{"compound": "monoclinic Ge₂Hf₃SiN₈", "space_group": "Pm", "method": "PBE", "electron band mass [mₑ]": 0.42}
{"compound": "Cu2S", "system": "(001) film, about 8 Å thick, with Ag for the outermost Cu", "method": "HSE06", "CBM depth below vacuum [eV]": 2.66}
{"compound": "ZrSn3S8", "space_group": "C2/m", "system": "sheet, 1 layer", "method": "r2SCAN+D3(BJ)", "nearest-neighbor distance averaged over all atoms [angstrom]": 2.563, "out-of-plane distance between the outermost atoms [angstrom]": 2.987, "a [angstrom]": 3.659, "lattice parameter b [angstrom]": 12.73}
{"compound": "orthorhombic AlGaInP₃", "space_group": "Imm2", "system": "neutral P vacancy (next to 2 Al and 2 Ga), 30-atom cell, chemical potentials of the pure elements", "method": "PBE", "ΔEf [eV]": 3.81}
{"compound": "B20 NiSi", "space_group": "P2₁3", "system": "(110) slab, film thickness 9.5 Å", "method": "r2SCAN+rVV10", "work function Φ [eV]": 4.88, "experiment": "NiSi (Pnma): work function = 4.84 eV (approximate value)"}
{"compound": "beta-GaSe", "space_group": "P63/mmc", "system": "neutral Cu interstitial, 32-atom cell, Ga-rich", "method": "PBE+D3(BJ)", "ΔEf [eV]": 2.01}
{"compound": "cubic BiNb₆Sb", "space_group": "Pm-3", "system": "Sn on the Sb site, 1-in-4 replacement", "method": "PBEsol", "average DOS within approximately ±0.4 eV of the Fermi level [states/eV per atom]": 0.806}
{"compound": "monoclinic Ta₃Ge₅Si", "space_group": "C2", "method": "r2SCAN+D3(BJ)", "average DOS within approximately ±0.4 eV of the Fermi level [states/eV per atom]": 0.305}
{"compound": "monoclinic Zr₂Se₃Te", "space_group": "Cm", "system": "isolated sheet, 1 monolayer", "method": "r2SCAN", "remark": "doubtful", "average DOS within approximately ±0.2 eV of the Fermi level [states/eV per atom]": 0.080}
{"compound": "rhombohedral Sb₂SeTe₂", "space_group": "R3m", "system": "isolated sheet, 3-layer-thick film", "method": "PBE+D4", "cleavage energy Ecl [J/m^2]": 0.58}
{"compound": "lautite (CuAsS)", "space_group": "Pnma", "method": "LDA", "average DOS within approximately ±0.4 eV of the Fermi level [states/eV per atom]": 0.106}
{"compound": "cubic CoFeSr₂O₆", "space_group": "Fm-3m", "system": "neutral Co on the Fe site, supercell size: 40 atoms", "method": "LDA", "average DOS within approximately ±0.4 eV of the Fermi level [states/eV per atom]": 0.445, "spin polarization near the Fermi level [%]": -59.41, "net μ_spin per cell [Bohr magnetons]": 22.32, "largest local spin magnetic moment μ_spin [Bohr magnetons]": 2.442}
{"compound": "BaZrAl4SiGe3", "space_group": "Pm", "method": "PBE", "density [g/cm^3]": 4.438, "nearest-neighbor distance averaged over all atoms [angstrom]": 2.615, "a [angstrom]": 7.005, "lattice parameter b [angstrom]": 4.224, "lattice parameter c [angstrom]": 7.365, "interaxial angle β in the conventional cell [°]": 90.51}
{"compound": "monoclinic Nb₂AsP", "space_group": "Cm", "system": "Hf on the Nb site (site 5 of 6), 5.56% Hf-doped", "method": "PBEsol", "a [angstrom]": 11.98, "lattice parameter b [angstrom]": 3.371, "lattice parameter c [angstrom]": 10.20, "average nearest-neighbor distance at the 6-coordinate dopant site [angstrom]": 2.606, "volume change per atom [%]": 0.652}
{"compound": "hexagonal MoN", "space_group": "P6₃/mmc", "system": "(10-10) slab, film thickness 9.8 Å", "method": "r2SCAN", "work function Φ [eV]": 4.79, "experiment": "MoN (phase not stated): work function = 5.33 eV (capacitor top electrode material)"}
{"compound": "Al5GaSe3S3", "system": "sheet", "method": "HSEsol", "remark": "doubtful", "CBM depth below vacuum [eV]": 3.69}